Formula, Symmetry, Theory, Electron effective mass [m0]
Rb5CsCl2Br4, C2/m, HSE12, 0.39